formula & space group & case & method & remark & result \\
\hline
(201) B$_2$Ta$_3$ surface & P4/mbm, #127 & - & r²SCAN & - & adsorption energy of N by r2SCAN -1.99 eV \\
(11$\bar{2}$1) CuNi$_4$Tb surface & P$\bar{6}$m2, #187 & - & r²SCAN & - & adsorption energy of N by r2SCAN -1.30 eV; adsorption energy of O by r2SCAN -1.39 eV; adsorption energy of N less that of O by r2SCAN 0.089 eV \\
hcp hafnium & P6$_3$/mmc, #194 & - & r²SCAN & −4.12 eV and −3.10 eV on other faces & adsorption energy of N by r2SCAN -3.30 eV \\
GaGeTi & Cmcm, #63 & - & r²SCAN & −0.92 eV on another face & adsorption energy of N by r2SCAN -0.20 eV \\
(11$\bar{2}$1) NiPW surface & P$\bar{6}$2m, #189 & - & r²SCAN & - & adsorption energy of N by r2SCAN -1.68 eV; adsorption energy of O by r2SCAN -1.45 eV; adsorption energy of N less that of O by r2SCAN -0.23 eV \\
(100) As$_5$Re$_4$S$_4$ surface & F$\bar{4}$3m, #216 & - & r²SCAN & - & adsorption energy of N by r2SCAN 1.03 eV \\
(0001) NaSe$_8$Zr$_4$ surface & R$\bar{3}$m, #166 & - & r²SCAN & - & adsorption energy of N by r2SCAN 0.31 eV \\
(011) NiP$_4$Tc$_3$ surface & Pm, #6 & slab: large & r²SCAN & - & adsorption energy of N by r2SCAN 0.01 eV; adsorption energy of O by r2SCAN 0.07 eV; adsorption energy of N less that of O by r2SCAN -0.065 eV \\
(010) LaMnSi$_2$ surface & Cmcm, #63 & slab: large & r²SCAN & - & adsorption energy of N by r2SCAN -1.29 eV \\
(110) Ge$_5$Mn$_{12}$ surface & I4/m, #87 & slab: large & r²SCAN & - & adsorption energy of N by r2SCAN -1.08 eV; adsorption energy of O by r2SCAN -1.84 eV; adsorption energy of N less that of O by r2SCAN 0.763 eV \\